First-principles data

formula	method	calculated largest gap near E_F [eV]	calculated E_LUMO − E_HOMO [eV]
pyrite-type GeN2	GW (G₀W₀@r2SCAN)	3.960	3.960